Q: What does r²SCAN+rVV10 give for monoclinic CsAgC4Cl2 (space group Pm, no. 6)?
A: The volume is 18.8 Å3/atom.

Task: estimate the HSE result for cubic Rb2CdI4 (space group Fd-3m, no. 227).
Answer: calculated smallest direct gap 3.56 eV

Task: estimate the the learned potential PET-OMATPES, at its own relaxed structure and not DFT's result for Co18In (space group R-3).
Answer: volume after relaxation with a machine learning potential 11.32 Å3/atom, formation energy ΔE_f with structures relaxed and evaluated by a machine-learned interatomic potential 0.040 eV/atom and ΔE_MLIP vs. competing phases (all phases MLIP-relaxed) 42 meV/atom

Task: estimate the r²SCAN result for Ba2FeTcO6 (space group P63mc).
Answer: volume 13.6 Å3/atom

Task: estimate the r²SCAN+rVV10 result for orthorhombic PbF3 (space group Cmme, no. 67).
Answer: net magnetic moment μ 0.00 Bohr magnetons per atom

Q: What does r²SCAN give for tetragonal CsHg2 (space group I4/mcm, no. 140)?
A: The density ρ is 7.07 g/cm3, the energy relative to the most stable decomposition products is 89 meV/atom, the cohesive energy E_c is 0.74 eV/atom and the total DOS at the Fermi energy is 0.54 per eV per atom.

Task: estimate the PBEsol+DMFT at 600 K result for monoclinic nickel(III) phosphate (space group C2/c, no. 15) (double counting: following, kelvin: 600).
Answer: share of the density of states projected onto magnetic ions at the poorer edge of that gap 52 %

Q: What does r²SCAN+rVV10 give for TiV2O7 (space group P21/m)?
A: The modulus of elasticity in shear is 24 GPa and the Young's modulus E is 60 GPa.

Task: estimate the GGA-PBE result for EuY2Te4 (space group R-3m).
Answer: volume 36.4 Å3/atom

Task: estimate the HSE result for tetragonal Tl6SBr4 (space group P4/mnc, no. 128).
Answer: calculated smallest direct gap 2.09 eV

Task: estimate the r²SCAN result for monoclinic gadolinium sesquichloride (space group C2/m, no. 12).
Answer: net magnetic moment μ 0.00 Bohr magnetons per atom

Q: What does r²SCAN give for monoclinic LiLu2Cl6 (space group C2/m, no. 12)?
A: The maximum on-site magnetic moment is 0.18 μ_B, the spontaneous magnetization is 0.00 T and the E(lowest non-FM order) − E(FM) is -3 meV per magnetic atom.